Calculated properties

rock-salt SnSe (Fm-3m), +1.6% biaxial strain in the (001) plane, other dimensions held | r2SCAN meta-GGA | energy relative to the unstrained cell: 5.910 meV/atom | mean in-plane stress, positive in tension: 2.128 GPa
WSnS₄ (Imma), +1% strain along [010], no Poisson relaxation | PET-OMat-S (machine-learned potential) | energy relative to the unstrained cell: 0.388 meV/atom | uniaxial stress, positive in tension: 0.490 GPa
HfZr₂TiO₈ (I4̄2m), -3% [100] uniaxial strain | SevenNet-l3i5+D3(BJ) (machine-learned potential) | energy relative to the unstrained cell: 8.497 meV/atom | uniaxial stress, positive in tension: -7.957 GPa
ZrNiSi2 (Pmn21), -0.5% biaxial strain in the (010) plane | MACE-MPA-0 (machine-learned potential) | energy relative to the unstrained cell: 0.507 meV/atom | mean in-plane stress, positive in tension: -1.151 GPa
AlCl₃, sheet, isotropic in-plane strain of +2% | DFT (PBEsol) | energy relative to the unstrained cell: 4.665 meV/atom | mean in-plane stress, positive in tension: 0.997 N/m
ZrNb₂MoN₄ (P3̄m1), -2% isotropic strain within the (112̄0) plane | PET-OMAD-S (machine-learned potential) | energy relative to the unstrained cell: 15.45 meV/atom | mean in-plane stress, positive in tension: -11.68 GPa
In2GaAlN4 (P21), +4.5% shear strain between [100] and [010] | PET-MAD-S 1.6 (machine-learned potential) | energy relative to the unstrained cell: 5.744 meV/atom | shear stress: 3.194 GPa
TlGaPAs (Pmm2), -1% [001] uniaxial strain | DFT-LDA | energy relative to the unstrained cell: 0.467 meV/atom | uniaxial stress, positive in tension: -0.607 GPa
Pb6SeS5 (C2/m), +1.5% biaxial strain in the (010) plane | DFT (PBE) | energy relative to the unstrained cell: 3.568 meV/atom | mean in-plane stress, positive in tension: 1.384 GPa
colquiriite LiCaAlF₆, +1% isotropic strain within the (0001) plane | DFT (PBE) | energy relative to the unstrained cell: 0.465 meV/atom | mean in-plane stress, positive in tension: 1.047 GPa
delafossite CuAlO₂ (R3̄m), -0.8% isotropic strain within the (0001) plane | rigid-ion Morse (force field) | energy relative to the unstrained cell: 1.560 meV/atom | mean in-plane stress, positive in tension: -3.230 GPa
ZrRu₃C (Pm3̄m), +4.5% shear, axes [001] and [110] | PET-OMAD-S (machine-learned potential) | energy relative to the unstrained cell: 12.58 meV/atom | shear stress: 6.725 GPa
GaAlP₂ (R3m), -2.4% isotropic strain within the (0001) plane | DFT (PBEsol) | energy relative to the unstrained cell: 14.88 meV/atom | mean in-plane stress, positive in tension: -4.958 GPa
MgZnO₂ (R3̄m), -1.6% [11̄00] uniaxial strain | PET-OMat-S (machine-learned potential) | energy relative to the unstrained cell: 1.795 meV/atom | uniaxial stress, positive in tension: -3.640 GPa
HfZrS₄, sheet, isotropic in-plane strain of +1.5% | MACE-MPA-0+D3(BJ) (machine-learned potential) | energy relative to the unstrained cell: 5.174 meV/atom | mean in-plane stress, positive in tension: 1.384 N/m
Li₂FeP₂S₆ (P312), +1.5% isotropic strain within the (0001) plane | MACE-MPA-0 (machine-learned potential) | energy relative to the unstrained cell: 2.696 meV/atom | mean in-plane stress, positive in tension: 1.458 GPa
NbWSi₄ (C2/m), +0.75% [010] uniaxial strain | PET-OMAD-S (machine-learned potential) | energy relative to the unstrained cell: 0.646 meV/atom | uniaxial stress, positive in tension: 1.938 GPa
Cs2SnPbCl6 (P4/mmm), +2% biaxial strain in the (001) plane, other dimensions held | PET-MAD-S 1.6+D3(BJ) (machine-learned potential) | energy relative to the unstrained cell: 5.305 meV/atom | mean in-plane stress, positive in tension: 1.145 GPa
BN, sheet, -1.5% biaxial strain in its plane | non-SCC DFTB+LJ (tight binding) | energy relative to the unstrained cell: 15.56 meV/atom | mean in-plane stress, positive in tension: -6.312 N/m
Lu₂CoAl₈ (P4/mmm), +0.75% shear, axes [100] and [001] | PET-OMAD-S (machine-learned potential) | energy relative to the unstrained cell: 0.197 meV/atom | shear stress: 0.481 GPa
SnSi₂Ge₃ (C222), +2% isotropic strain within the (001) plane | DFT (PBEsol) | energy relative to the unstrained cell: 6.794 meV/atom | mean in-plane stress, positive in tension: 2.299 GPa
SnOS (P2₁3), +3% [110] uniaxial strain | r2SCAN meta-GGA (remark: doubtful: it includes the strain energy of another functional's geometry) | energy relative to the unstrained cell: 4.070 meV/atom
In₂PAs (P3m1), +2% isotropic strain within the (0001) plane | DFT (PBEsol) | energy relative to the unstrained cell: 7.771 meV/atom | mean in-plane stress, positive in tension: 2.269 GPa
TlInN₂ (P3m1), +2% isotropic strain within the (101̄0) plane | PET-MAD-S 1.6 (machine-learned potential) | energy relative to the unstrained cell: 7.725 meV/atom | mean in-plane stress, positive in tension: 3.659 GPa
Cu₈O₃S (P4̄2m), +2% strain along [110], no Poisson relaxation | DFT (PBEsol) (remark: doubtful) | energy relative to the unstrained cell: 1.673 meV/atom
theta-Al₂O₃ (C2/m), +3% isotropic strain within the (001) plane | DFT (PBE) | energy relative to the unstrained cell: 20.70 meV/atom | mean in-plane stress, positive in tension: 11.15 GPa
InGaSSe (P3m1), +2.4% biaxial strain in the (0001) plane, other dimensions held | PBE+D3(BJ) | energy relative to the unstrained cell: 8.932 meV/atom | mean in-plane stress, positive in tension: 2.242 GPa
WMoS₃Se (Cm), -1.5% isotropic strain within the (100) plane | PET-OMat-S+D3(BJ) (machine-learned potential) | energy relative to the unstrained cell: 6.230 meV/atom | mean in-plane stress, positive in tension: -3.854 GPa
KNa3Ga6 (I4mm), -3% biaxial strain in the (001) plane | DFT-LDA (remark: doubtful) | energy relative to the unstrained cell: 14.83 meV/atom
YScAuGa (P4̄3m), -0.8% isotropic strain within the (001) plane | DFT (PBEsol) | energy relative to the unstrained cell: 0.608 meV/atom | mean in-plane stress, positive in tension: -0.465 GPa
CoZnO₂ (P3m1), +2.4% isotropic strain within the (0001) plane | rigid-ion Morse (force field) | energy relative to the unstrained cell: 5.868 meV/atom | mean in-plane stress, positive in tension: 2.870 GPa
Cd₂PtZn (P4/mmm), -2.4% isotropic strain within the (001) plane | MACE-MPA-0 (machine-learned potential) | energy relative to the unstrained cell: 6.334 meV/atom | mean in-plane stress, positive in tension: -2.239 GPa